DFT results

MgAg2SnSe4 (space group I-42m), under biaxial strain of +1% in the (100) plane, other dimensions fixed
functional: HSE06
lowest optical phonon at the zone centre (negative if imaginary): 38.80 cm⁻¹

HfGe2TiO8 (space group Imm2)
functional: r2SCAN
remark: without LO-TO splitting
highest zone-center phonon frequency: 848 cm-1

beta-gallium nitride, at a pressure of 8 GPa
functional: HSE06
calculated smallest direct gap: 3.337 eV
measured: GaN (zinc-blende, F-43m) at ambient pressure: band gap 3.27 eV (approximate value)

BaAg2S2 (space group I41/amd)
functional: PBEsol
shear modulus (Hill average): 13.64 GPa
Young's modulus (Hill average): 36.69 GPa
elastic constant C11: 66.48 GPa
elastic constant C12: 10.93 GPa
elastic constant C13: 27.18 GPa

Ca2VN3 (space group C2/c), using the Ca2NbN3 cell parameters
functional: HSEsol
calculated band gap: 1.36 eV

h-boron nitride, uniaxial [1-100] strain of +1.5%, laterally clamped
functional: LDA
energy relative to the unstrained cell: 5.443 meV/atom
uniaxial stress, positive in tension: 13.11 GPa

Zn3Al (space group I4/mmm)
functional: PBEsol
elastic constant C13: 49.45 GPa
elastic constant C33: 157.3 GPa
elastic constant C44: 4.24 GPa
Drude plasma energy (mean over directions): 11.77 eV
Drude plasma energy (in the basal plane): 11.93 eV
Drude plasma energy (along c): 11.45 eV

Sc2Si2Se7 (space group C2/m)
functional: MACE-MPA-0 (machine-learned potential)
bulk modulus: 43 GPa